DFT results

Within r²SCAN+U, CrZr(BO3)2 (P-1) is found to have a formation energy of -2.83 eV per atom. Within PBE, NaSrAs (P-62m, No. 189) is found to have a formation energy of -0.88 eV per atom. Within r²SCAN, Li2Ge2Se5 (Cmc21, No. 36) is found to have a formation energy of -0.70 eV per atom. Within r²SCAN, Li9Mn4Ti3O16 (P-1, No. 2) is found to have a formation energy of -2.51 eV per atom. Within r²SCAN, LuPdAl (P-62m) is found to have a formation energy of -0.90 eV per atom. VMn2H2 (C2/m) was studied in r²SCAN, where its formation energy equals -0.13 eV per atom. MgIn2Se4 (I-4, No. 82) was studied in r²SCAN+rVV10, where its formation energy equals -0.91 eV per atom. SrTe2O7 (Imma, No. 74) was studied in r²SCAN, where its formation energy equals -1.52 eV per atom. LiBaSb (Amm2, No. 38) was studied in HSEsol, where its formation energy equals -1.08 eV per atom. Within r²SCAN+rVV10, GdThO2N (P3m1) is found to have a formation energy of -3.16 eV per atom. TiP (P63/mmc, No. 194) was studied in PBE, where its formation energy equals -1.22 eV per atom. Measurements on it find a formation enthalpy of -283 kJ/mol (hexagonal, 298 K). BaPo (Fm-3m) was studied in r²SCAN+rVV10, where its formation energy equals -1.86 eV per atom. Within PBE, LiMoON (P63mc, No. 186) is found to have a formation energy of -1.37 eV per atom. Within r²SCAN, Zr6Rh2Ga (I4/mcm) (no spin) is found to have a formation energy of -0.56 eV per atom. MnCr3O6 (Ibca, No. 73) was studied in r²SCAN, where its formation energy equals -2.30 eV per atom. Dy2CoTcO6 (P21/c) was studied in r²SCAN, where its formation energy equals -2.69 eV per atom. Within HSEsol, KSr3GeCl3 (I4mm, No. 107) is found to have a formation energy of -1.70 eV per atom. Within r²SCAN+D4, NbSiSe2Br6 (P1, No. 1) is found to have a formation energy of -0.87 eV per atom. Within r²SCAN, Li2SiF6 (R3, No. 146) is found to have a formation energy of -3.35 eV per atom. When Li2SiF6 (P321) is measured, the formation enthalpy is -2880 kJ/mol, or -3.317 eV/atom (298.15 K). Within r²SCAN+U, Ba2MnSi2O7 (P-421m) is found to have a formation energy of -3.13 eV per atom. KHg2 (I4/mmm) (no spin) was studied in r²SCAN, where its formation energy equals -0.25 eV per atom. Measurements on KHg2 (Imma) find a formation enthalpy of -20 kcal/mol (298 K). Pb3(CO3)2F2 (C2, No. 5) was studied in r²SCAN+rVV10, where its formation energy equals -1.77 eV per atom. BaZn(CO3)2 (R-3, No. 148) was studied in PBE0, where its formation energy equals -1.93 eV per atom. TaCo4P2 (P42/mnm, No. 136) was studied in r²SCAN, where its formation energy equals -0.45 eV per atom. mu-Mo6Co7 was studied in PBE, where its formation energy equals -0.03 eV per atom. Within r²SCAN, Ca4Y3Ir3 (Im-3m, No. 229) is found to have a formation energy of -0.47 eV per atom. Within r²SCANh, ordered Mg0.5Hg0.5O (R-3m, No. 166) is found to have a formation energy of -1.68 eV per atom. CsTiF4 (Cmcm, No. 63) was studied in r²SCAN, where its formation energy equals -3.51 eV per atom. Within PBE, ScAlO3 (C2/c, No. 15) is found to have a formation energy of -3.24 eV per atom. Within HSEsol, Rb2PdI4Br2 (I4/mmm) is found to have a formation energy of -0.93 eV per atom. BeFe2O4 (C2, No. 5) was studied in r²SCAN+U, where its formation energy equals -1.82 eV per atom. Rb3TlF6 (Fm-3m, No. 225) was studied in r²SCAN0, where its formation energy equals -2.63 eV per atom.